{"compound": "hexagonal Y2O2S", "space_group": "P-3m1", "system": "Cr on Y's site", "method": "r²SCAN with HSE06 band edges", "transition level above valence band (+2/+1) [eV]": 0.07, "transition level below conduction band (+2/+1) [eV]": 4.07, "transition level above valence band (+1/0) [eV]": 1.50, "transition level below conduction band (+1/0) [eV]": 2.64, "transition level above valence band (0/-1) [eV]": 1.97, "transition level below conduction band (0/-1) [eV]": 2.17}
{"compound": "tetragonal Zn2TiO4", "system": "Li atom occupying a Zn lattice site, position 4a, x/a = 0, y/b = 0.24, z/c = 0", "method": "DD-RSH-CAM", "remark": "further charges may be stable", "transition level above valence band (+1/-1) [eV]": 0.97, "transition level below conduction band (+1/-1) [eV]": 4.65}